Computed values

DFT-r2SCAN gives PtAl2 in Fm-3m (fluorite-type structure, under a constant hydrostatic pressure of 4 GPa, in tension along [100], other stresses relaxed, stress and strain counted from the hydrostatic state) a stiffness of the softest long-wavelength acoustic wave (at 7.5% tensile strain) of 4.3 GPa.